Simulation summary

According to DFT (PBEsol), monoclinic LiO2Y(010) surface (15.2 Å thick) has a VBM depth below vacuum of 4.56 eV.

At the BLYP level, the (11-20) surface of SnP (P-3m1) (8.3 Å film) shows a VBM depth below vacuum of 4.22 eV.

At the DFT (PBEsol) level, hexagonal-diamond germanium(11-20) surface (8.0 Å slab, dangling bonds saturated with H) shows a VBM depth below vacuum of 4.64 eV.

At the DFT-LDA level, a sheet of CdI2-type MgI2 (P-3m1) (2 layers) shows a VBM depth below vacuum of 6.71 eV.

At the PBE+D3(BJ) level, wurtzite aluminium nitride(10-10) surface (13.5 Å thick) shows a VBM depth below vacuum of 5.58 eV. Measurements on AlN (P63mc) find an ionisation energy of 9.5 eV (air-exposed epitaxial film, unchanged after sputter and anneal, synchrotron ARUPS).

At the DFT-LDA level, a neutral W vacancy in a sheet of WS2 (tungsten disulphide) (supercell size: 36 atoms) shows a VBM depth below vacuum of 5.79 eV.

According to PBE+D3(BJ), ordered Ge0.5Si0.5O2(001) surface (P21/c, no. 14) (9.4 Å thick) has a VBM depth below vacuum of 6.95 eV.

According to DFT (PBE), CuPt-ordered GaP0.5As0.5(11-20) surface (R3m, no. 160) (5.9 Å thick) has a VBM depth below vacuum of 5.17 eV.

According to DFT (PBE), AlGa2P3(100) surface (Imm2, no. 44) (7.7 Å thick) has a VBM depth below vacuum of 5.44 eV.

At the r2SCAN meta-GGA level, tetragonal tungstic oxide(100) surface (P4/ncc, no. 130) (10.5 Å thick) shows a VBM depth below vacuum of 8.97 eV.

At the LAK level, the (100) surface of SiO2 (Pna21) (10.3 Å film) shows a VBM depth below vacuum of 7.27 eV. Experiment gives SiO2 (amorphous) an ionisation energy of 9.4 eV.

At the PW91 level, Al3AsP2(010) surface (Imm2, no. 44) (17.6 Å thick) shows a VBM depth below vacuum of 5.54 eV.

At the r2SCAN meta-GGA level, a sheet of r-BN (R3m) (4 layers) (remark: doubtful) shows a VBM depth below vacuum of 5.72 eV.

According to LAK, ordered AlAs0.5Sb0.5(11-20) surface (R3m, no. 160) (12.7 Å thick) has a VBM depth below vacuum of 5.17 eV.

At the DFT (PBE) level, zinc-blende indium(III) nitride(110) surface (5.3 Å thick) shows a VBM depth below vacuum of 5.15 eV.

At the DFT-LDA level, ordered Cd0.5Hg0.5S(100) surface (Pmn21, no. 31) (4.2 Å thick) shows a VBM depth below vacuum of 6.04 eV.